Computed values

Formula, Symmetry, Theory, Result
monoclinic Na3NbO4, C2/m, HSE06 hybrid DFT, calculated minimum vertical gap between the valence and conduction bands 5.65 eV; calculated SOC-corrected band gap 5.61 eV
AcB3O6, C2/c, HSE06 hybrid DFT, calculated minimum vertical gap between the valence and conduction bands 7.22 eV